Computed values

hybrid DFT (HSE06) predicts that rhombohedral CdIBr in No. 160 has a calculated electronic band gap of 3.2 eV.
hybrid DFT (HSE06) predicts that RbAlW2O8 in P-1 has a calculated electronic band gap of 5.6 eV.
hybrid DFT (HSE06) predicts that rhombohedral PrKO<sub>2</sub> in No. 166 (remark: 4f levels left out) has a calculated electronic band gap of 5.1 eV.
hybrid DFT (HSE06) predicts that K2CaPdF6 in R-3 has a calculated electronic band gap of 4.4 eV.
vdW-DF3-opt2 predicts that orthorhombic PdKO in No. 67 has a calculated electronic band gap of 0.0 eV.
DFT (PBE) predicts that trigonal CoNiSe<sub>2</sub> in No. 164 has a calculated electronic band gap of 0.0 eV.
DFT (PBE) predicts that monoclinic Be<sub>2</sub>Gd<sub>2</sub>O<sub>5</sub> in No. 15 has a calculated electronic band gap of 3.0 eV.
r2SCAN+rVV10 gives RbCuZnS2 in I-4m2 a calculated electronic band gap of 1.7 eV.
DFT (r2SCAN) predicts that hexagonal V<sub>2</sub>TaN<sub>2</sub> in No. 194 has a calculated electronic band gap of 0.0 eV.
r2SCAN+D4 predicts that monoclinic CO<sub>2</sub>Cl<sub>2</sub> in No. 12 has a calculated electronic band gap of 3.2 eV.
r2SCAN+rVV10 gives KInP2 in C2221 a calculated electronic band gap of 1.2 eV.
DFT (r2SCAN) gives tetragonal MgBaGe in No. 129 a calculated electronic band gap of 0.0 eV.
DFT (r2SCAN) predicts that Cs2KOsO6 in P4mm has a calculated electronic band gap of 1.1 eV.
hybrid DFT (HSE06) gives rhombohedral Ca4TeSeS2 in R-3m a calculated electronic band gap of 2.1 eV.
DFT (r2SCAN) predicts that orthorhombic Rh<sub>2</sub>PaLu in No. 31 has a calculated electronic band gap of 0.0 eV.
an optimally tuned hybrid with spin-orbit coupling gives monoclinic Lu<sub>5</sub>LiS<sub>8</sub> in No. 12 a calculated electronic band gap of 2.8 eV.
r2SCAN+rVV10 gives Cs6Ni2O7 in P-1 a calculated electronic band gap of 0.3 eV.
r2SCAN+rVV10 predicts that monoclinic YBH<sub>4</sub>Br<sub>2</sub> in No. 15 has a calculated electronic band gap of 4.0 eV.
DFT (r2SCAN) predicts that tetragonal Sn<sub>3</sub>Ni<sub>2</sub>Ce<sub>12</sub> in No. 139 has a calculated electronic band gap of 0.0 eV.
hybrid DFT (HSE06) gives rhombohedral SiHS in No. 148 a calculated electronic band gap of 4.0 eV.
DFT (r2SCAN) predicts that BiAlO3 in R3m has a calculated electronic band gap of 3.2 eV.
r2SCANh gives tetragonal Ba<sub>3</sub>TeF<sub>4</sub> in No. 123 a calculated electronic band gap of 3.3 eV.
hybrid DFT (HSE06) gives orthorhombic Mn<sub>3</sub>Rb<sub>2</sub>Se<sub>4</sub> in No. 21 a calculated electronic band gap of 2.9 eV.
r2SCAN+D4 predicts that monoclinic BiCl<sub>3</sub> in No. 14 has a calculated electronic band gap of 3.5 eV.
hybrid DFT (HSE06) gives tetragonal Ba<sub>2</sub>TlO<sub>3</sub>F in No. 129 a calculated electronic band gap of 1.2 eV.
hybrid DFT (HSE06) gives tetragonal V<sub>2</sub>RbHS<sub>2</sub> in No. 123 a calculated electronic band gap of 1.7 eV.
DFT (PBE) predicts that tetragonal AuKO in No. 139 has a calculated electronic band gap of 1.5 eV.
hybrid DFT (HSE06) predicts that trigonal Ac<sub>2</sub>HAsO<sub>2</sub> in No. 156 has a calculated electronic band gap of 1.3 eV.
DFT (r2SCAN) predicts that rhombohedral RuLiO<sub>3</sub> in No. 148 has a calculated electronic band gap of 1.2 eV.
r2SCAN+D4 predicts that tetragonal SF<sub>2</sub> in No. 92 has a calculated electronic band gap of 2.3 eV.
hybrid DFT (HSE06) predicts that tetragonal TiLaNaO<sub>4</sub> in No. 129 has a calculated electronic band gap of 4.2 eV.
DFT (PBE) predicts that cubic PbAgLa in No. 216 has a calculated electronic band gap of 0.0 eV.